Computed values

## [Si(C4H4O5)(OH)3]⁻(aq), trigonal bipyramidal, singlet, ligand bound by 1 alcohol O and 1 carboxyl O, protonated at carboxyl O; ligand, in any protonation state: L-malate
B3LYP-D4/C-PCM with no outer waters results
bond length from Si to the ligand's alcohol O: 1.693 Å
bond length from Si to the ligand's carboxyl O: 1.895 Å
shortest bond length from Si to hydroxide: 1.675 Å
longest bond length from Si to hydroxide: 1.724 Å

## aqueous [Si(C4H5O6)(OH)3] complex, tetrahedral, singlet, ligand bound by 1 alcohol O, protonated at alcohol O and carboxyl O ×2; ligand, in any protonation state: L-tartrate
B3LYP-D4/C-PCM with no outer waters results
bond length from Si to the ligand's alcohol O: 1.639 Å
shortest bond length from Si to hydroxide: 1.630 Å
longest bond length from Si to hydroxide: 1.635 Å

## aqueous [Si(C2H5O2)(OH)3], tetrahedral, singlet, ligand bound by 1 alcohol O, protonated at alcohol O; ligand, in any protonation state: ethylene glycol
B3LYP-D4/C-PCM with no outer waters results
bond length from Si to the ligand's alcohol O: 1.633 Å
shortest bond length from Si to hydroxide: 1.630 Å
longest bond length from Si to hydroxide: 1.640 Å